First-principles data

With r2SCAN, we obtain for magnesium rhodium silicide (MgRh2Si2) (No. 139) a Vzz at the Si nucleus of -1.46 ×10²¹ V/m² and an asymmetry parameter of the electric field gradient at Si of 0.00.